Calculations on V_O near the Al$_2$O$_3$/Al$_{0.25}$Ga$_{0.75}$N(0001) interface (2.7 Å into the amorphous Al2O3 from interface 1, the Ga face, (0001), of Al0.25Ga0.75N against Al2O3, at a site bonded to 4 Al) with DFT-HSE06 (remark: one site in one model; includes a wider rearrangement of the stack; not converged with the cell's size; a lower structure may be missing; this method missed its lab check) yield a +2/0 CTL relative to the Al$_{0.25}$Ga$_{0.75}$N VBM of 3.39 eV, a thermodynamic transition level (+2/0), energy below the conduction band edge of Al$_{0.25}$Ga$_{0.75}$N of 0.32 eV, a trap energy E$_T$ − E$_V$ for the +2/0 transition, with respect to the a-Al$_2$O$_3$ valence band of 3.83 eV and a (+2/0) charge transition level below the CBM of amorphous Al$_2$O$_3$ of 1.61 eV. Calculations on an N vacancy near the interface of Si3N4 on the polar faces of Al0.25Ga0.75N (3.3 Å into the Al0.25Ga0.75N from interface 2, the N face, (000-1), of Al0.25Ga0.75N against Si3N4, at a site bonded to 1 Al + 3 Ga) with DFT-r2SCAN (remark: one site in one model; a metastable level in HSE06; the same calculation in HSE06 missed its lab check) yield a +2/+1 CTL relative to the Al$_{0.25}$Ga$_{0.75}$N VBM of 0.29 eV, a +1/0 CTL relative to the Al$_{0.25}$Ga$_{0.75}$N VBM of 2.60 eV and a 0/-1 CTL relative to the Al$_{0.25}$Ga$_{0.75}$N VBM of 2.11 eV. With DFT-HSE06, we obtain for an N vacancy near the interface of pseudomorphic Al0.25Ga0.75N on GaN(0001) (6.1 Å into the Al0.25Ga0.75N from interface 1, the Ga face, (0001), of GaN against Al0.25Ga0.75N, at a site bonded to 1 Al + 3 Ga) (remark: one site in one model; this method missed its lab check) a +1/0 CTL relative to the Al$_{0.25}$Ga$_{0.75}$N VBM of 3.31 eV and a thermodynamic transition level (+1/0), energy below the conduction band edge of Al$_{0.25}$Ga$_{0.75}$N of 0.41 eV. With DFT-HSE06, we obtain for a three-Ga-backed N dangling-bond trap near SiO$_2$ on polar-face Al$_{0.25}$Ga$_{0.75}$N (1.1 Å into the Al0.25Ga0.75N from interface 2, the N face, (000-1), of Al0.25Ga0.75N against SiO2) (remark: one site in one model; this method failed its lab check on Si and SiC) a 0/-1 CTL relative to the Al$_{0.25}$Ga$_{0.75}$N VBM of 1.94 eV, a thermodynamic transition level (0/-1), energy below the conduction band edge of Al$_{0.25}$Ga$_{0.75}$N of 1.78 eV, a trap energy E$_T$ − E$_V$ for the 0/-1 transition, with respect to the a-SiO$_2$ valence band of 2.82 eV and a (0/-1) charge transition level below the CBM of amorphous SiO$_2$ of 4.65 eV.